First-principles data

amorphous SiO2 with 4.1 OH per nm², reaction Ru(C6H6)(chd) → Ru(C6H6)* + chd (Ru(C6H6)(chd) = (benzene)(1,3-cyclohexadiene)ruthenium) at a full inhibitor layer of (dimethylamino)trimethylsilane (bound by SiMe3(NMe2) + H* → SiC3H9* + C2H7N; 2.8 per nm²), 1.45 nm² cell, gas at 10 Pa
functional: transition-state theory on HSE06-D3(BJ)//r2SCAN+rVV10
remark: not checked against measurements; a higher saddle may lie on the way; from a constrained structure, not a true saddle; one patch of a glass that a learned potential made; the constraint may raise the top; the slab has a lower form; the true top may be higher; with estimated vibrations
Arrhenius E$_a$ of the reaction from the adsorbed state at 250 °C: 4.60 eV
log10 of the rate constant from the adsorbed state in s⁻¹ at 250 °C: -31.5
lg of the reactive collision probability at the surface at 250 °C: -44.0

amorphous Si3N4 with 4.3 NH2 and 4.3 NH per nm², reaction Ru(tmm)(CO)3 → Ru(tmm)(CO)2* + CO (Ru(tmm)(CO)3 = tricarbonyl(trimethylenemethane)ruthenium) at a full inhibitor layer of benzotriazole (bound by benzotriazole + NH2* → C6H4N3* + NH3; 3.4 per nm²), less one molecule per cell,, 1.16 nm² cell, gas at 10 Pa
functional: transition-state theory on HSE06-D3(BJ)//r2SCAN+rVV10
remark: not checked against measurements; an unconfirmed saddle; its edge-sharing tetrahedra may be unusually reactive; one patch of a glass that a learned potential made; the slab has a lower form; with estimated vibrations
Arrhenius E$_a$ of the reaction from the adsorbed state at 250 °C: 1.95 eV
log10 of the rate constant from the adsorbed state in s⁻¹ at 250 °C: -5.4
decadic logarithm of the reverse reaction rate constant, k in s⁻¹, at 250 °C: 5.1
lg of the reactive collision probability at the surface at 250 °C: -16.8